First-principles data

[r2SCAN] Mg2Au8In [Immm]: volume = 18.2 Å^3/atom
[r2SCAN] LaScSi [I4/mmm]: volume = 25.7 Å^3/atom
[r2SCAN+rVV10] C12H9Br3N2Zn [P-1]: volume = 12.6 Å^3/atom
[r2SCAN] antiperovskite Mn3SnN [Pm-3m]: volume = 13.7 Å^3/atom
[r2SCAN] ScZn3 [Cmcm]: volume = 16.1 Å^3/atom
[r2SCAN] Hf5Ge3 [P63/mcm]: volume = 19.0 Å^3/atom
[r2SCAN] ZrNiPt6 [C2/m]: volume = 15.4 Å^3/atom
[r2SCAN+rVV10] AgIn3Sn2Se8 [R3m]: volume = 27.0 Å^3/atom